TbGa6 (P4/nbm): calculated and measured properties

### Lattice constant c
| source | value | notes |
|---|---|---|
| experiment | 7.546 Å | Ga6Pu type |
| PBEsol | 7.549 Å | calculated |

### Lattice constant a
| source | value | notes |
|---|---|---|
| experiment | 5.924 Å | Ga6Pu type |
| PBEsol | 5.847 Å | calculated |